* fcc-Cu(100) + 1 F adatom/cell, 102 Å² surface supercell: r2SCAN meta-GGA mean Cu-F bond length between added atoms and substrate 1.95 Å